{"formula": "Be2Pd3Li3", "sg": "P4mm", "xc": "r²SCAN", "net magnetization [μB/atom]": 0.00}
{"formula": "K2AuAs", "sg": "Cmcm", "xc": "r²SCAN", "net magnetization [μB/atom]": 0.00}
{"formula": "W7Ta24Zr", "sg": "Fm-3m", "xc": "r²SCAN", "net magnetization [μB/atom]": 0.00}
{"formula": "Ni6Fe5Si", "sg": "Pmmm", "xc": "r²SCAN", "net magnetization [μB/atom]": 1.44}
{"formula": "RhNiSr2", "sg": "R3m", "xc": "r²SCAN", "remark": "the magnetic order is undecided", "net magnetization [μB/atom]": 0.00}
{"formula": "WLa6O12", "sg": "R-3", "xc": "r2SCAN+rVV10", "net magnetization [μB/atom]": 0.00}
{"formula": "YMnB", "sg": "P4/nmm", "xc": "r²SCAN", "remark": "the magnetic order is undecided", "net magnetization [μB/atom]": 0.69}
{"formula": "Ta5Ga3N", "sg": "P63/mcm", "xc": "r²SCAN", "net magnetization [μB/atom]": 0.00}